Calculated properties

1. Ta [Im-3m], niobium atoms randomly occupying tantalum lattice sites, 6.0 per 100 lattice sites, atoms at rest, averaged over directions: r2SCAN + Kubo-Greenwood on PBEsol geometries (remark: spin-orbit coupling, which is left out, would probably raise it) residual electrical resistivity 0.99 μΩ-cm, concentration-normalised residual resistivity of the defects 0.17 μΩ cm per % of sites